Calculated properties

Task: estimate the HSE result for the oxygen vacancy near the interface between Al2O3 and Ga-terminated GaAs(001) (5.9 Å into the amorphous Al2O3 from interface 2, the lower cation-terminated (001) face of GaAs against Al2O3, at a site bonded to 3 Al) (remark: one site in one model; a metastable level; this method missed its lab check).
Answer: +1/0 CTL relative to the GaAs VBM 0.88 eV, energy from the +1/0 defect transition level up to the GaAs CBM 0.37 eV, (+1/0) charge transition level above the VBM of amorphous Al2O3 3.60 eV and thermodynamic transition level (+1/0), energy below the conduction band minimum of amorphous Al2O3 1.83 eV